First-principles data

Calculations on Zr$_3$SiO$_8$ (R$\bar{3}$m, rhombohedral) with HSE06 yield a calculated band-gap energy of 4.2 eV.

With LDA, we obtain for Ag$_3$Cu$_3$Sn$_2$ (Pmm2, orthorhombic) (+2% (001) biaxial strain, out-of-plane dimension fixed) a calculated band-gap energy of 0.0 eV.

With HSE06@PBE, we obtain for β-Si3N4 (P63/m) (+3.6% biaxial strain in the (0001) plane) a calculated band-gap energy of 5.3 eV. In experiments on unstrained Si3N4 (amorphous), the band gap is 5.0 eV (stoichiometric).

With GW (G₀W₀@PBE), we obtain for rutile titanium(IV) oxide (P4$_2$/mnm, tetragonal) ((001) in-plane biaxial strain of +1%) a calculated band-gap energy of 3.3 eV. Experimentally, unstrained TiO2 (rutile, P42/mnm) has a band gap of 3.0 eV.

With PBE, we obtain for IrCoAl4 (Cmmm) (-0.75% uniaxial strain along [100]) a calculated band-gap energy of 0.0 eV.

Calculations on BC$_2$N (P222$_1$, orthorhombic) (at 4 GPa) with GW (G₀W₀@PBE) yield a calculated band-gap energy of 3.6 eV. Experiment gives BC2N (phase not stated) at ambient pressure a band gap of 2.0 eV.

With vdW-DF-C09, we obtain for monoclinic disilver carbonate ((100) in-plane biaxial strain of +3%) a calculated band-gap energy of 0.4 eV. When unstrained Ag2CO3 (monoclinic, P21/m) is measured, the band gap is 2.5 eV.

Calculations on alpha-quartz germanium(IV) oxide (P3$_1$21, trigonal) with r²SCANh yield a calculated band-gap energy of 5.1 eV. Experiment gives it a band gap of 6.6 eV (hexagonal, quartz type).